PBEsol gives a (11-20) slab of sodium bismuth sulfide NaBiS<sub>2</sub> [R-3m] (film thickness 8.0 Å) an ionisation energy of 4.8 eV.